Computed values

TaVMo, (100) thin film, about 8 Å thick (on the ordered crystal's own axes), with Ti for the outermost V / DFT-r2SCAN / work function 3.76 eV
SrMgIn3 [I-4m2], (100) surface, 9.3 Å film / DFT-r2SCAN / work function 3.66 eV
(10-10) Hf3Ir2RhAl3 surface [P-62m, hexagonal], 12.4 Å film / r2SCAN+rVV10 / work function 4.30 eV
(10-10) NiIn6Bi2 surface [P-62m, hexagonal], 20.6 Å film / DFT (LDA) / work function 4.23 eV